DFT results

a (1 1 1)-oriented Co2Sc5 surface in C2/c (no spin) was studied in r²SCAN, where its E_surf equals 1.27 J/m2. a (10-12)-oriented AlNb2B6 surface in P6/mmm was studied in r²SCAN, where its work function equals 4.30 eV. a (2 1 1)-oriented InMg8 surface in I4/mmm was studied in r²SCAN, where its work function equals 3.73 eV. Within DD-RSH-CAM with spin-orbit coupling, Cd7MgTe8 in F-43m is found to have a calculated band gap of 1.90 eV. Within r2SCAN+rVV10, In3CuBa in I4mm is found to have a cell volume per atom of 25.9 Å3/atom. a (1 1 0)-oriented WMgSr2O6 surface in C2/m was studied in r²SCAN, where its E_surf equals 1.35 J/m2. Within r²SCAN, NiSr2LiN2 in Pmmm is found to have a largest site-resolved magnetic moment of 0.47 Bohr magnetons, a saturation magnetization of 0.00 T and a min(E_non-FM) − EFM of -31 meV per magnetic atom. PtGaO4 in I41md was studied in HSE, where its calculated direct gap Eg^dir equals 0.50 eV. Within r²SCAN, Fe4NdB4 in P4_2/n is found to have a bulk elastic modulus of 158 GPa. A Li(i) center in zinc blende CdS was studied in a hydrogen-like model (on r2SCAN's band mass) (remark: a hydrogen-like estimate), where its depth of the donor charge transition level from the CBM equals 0.03 eV and its trap depth of the deepest defect level, relative to the nearest band edge equals 0.03 eV. Within r2SCAN+rVV10, Ti3Hf2Ge4 in P2_1/c is found to have a magnetic moment per atom of 0.00 μB per atom. Within r²SCAN, a V(O)^0 center in beta′-MoO3 in P2_1/c is found to have a total magnetic moment change ΔM upon vacancy formation of 0.00 Bohr magnetons. a (1 1 0)-oriented HgMg3Te4 surface in I-42m (against: water) was studied in band alignment in G0W0 (on r2SCAN's bands) (remark: about 0.5 eV less on a face of like energy), where its CBM energy above the H⁺/H₂ redox level at pH 7 (G₀W₀) equals 0.00 eV and its limiting overpotential available for splitting neutral water at the most stable facet from one-shot GW equals 0.00 eV. Within r²SCAN, Sc7Ru2Te2 in Imm2 is found to have a calculated band gap of 0.00 eV. Within r2SCAN+rVV10, KC3O4N3 in C2/m is found to have a formation enthalpy of -0.35 eV/atom. NbCoSr4O8 in Cmmm was studied in r2SCAN+rVV10, where its elongation of the Wulff polyhedron equals 1.02, its flatness of the equilibrium crystal shape equals 1.4, its proportion of the equilibrium particle surface occupied by the dominant facet type equals 39 %, its mean surface energy of the equilibrium morphology equals 1.25 J/m2, its 5 nm particle formation energy equals -2.781 eV/atom and its Wulff crystal sphericity equals 0.89.